Calculations on La3Y5Bi4As2Te2 (Cm) with PBEsol yield an E_f of -1.25 eV atom⁻¹. Calculations on Mg2Zr2Ti (I4/mmm) with LDA (remark: doubtful: it includes the strain energy of another functional's geometry) yield an E_f of -0.01 eV atom⁻¹. Calculations on Ti4TaRu5 (P4/mmm) with r2SCAN+SOC (remark: doubtful: it includes the strain energy of another functional's geometry) yield an E_f of -0.76 eV atom⁻¹. With MS0, we obtain for BaSr2IrO6 (C2/m) (remark: doubtful: it includes the strain energy of another functional's geometry) an E_f of -2.08 eV atom⁻¹. Calculations on molybdic anhydride (P4/nmm) with WC yield an E_f of -1.95 eV atom⁻¹. Experimentally, MoO3 (Pnma) has a formation enthalpy of -770 kJ/mol, or -2 eV/atom (298 K). Calculations on Sn3S4Se2 (C2/m) with r2SCAN+D3(BJ) yield an E_f of -0.53 eV atom⁻¹. Calculations on CdHg2Se3 (Cmc2_1) with PET-OMAD-S+D3(BJ) (machine-learned potential) yield an E_f of -0.24 eV atom⁻¹. With MACE-MPA-0 (machine-learned potential), we obtain for CaCr2B6 (Immm) an E_f of -0.43 eV atom⁻¹. Calculations on Hf3Ti4N7 (R-3m) with SevenNet-l3i5 (machine-learned potential) yield an E_f of -1.76 eV atom⁻¹. Calculations on Au4GeO4 (P4_2/n) with WC (remark: doubtful: it includes the strain energy of another functional's geometry) yield an E_f of -0.36 eV atom⁻¹. With HSE06+D3(BJ), we obtain for a sheet of Zr2PS2 (R-3m) (1 layer) (remark: doubtful: it includes the strain energy of another functional's geometry) an E_f of -1.63 eV atom⁻¹. With PBEsol, we obtain for BeZnCuGaSe4 (I-4) an E_f of -0.59 eV atom⁻¹.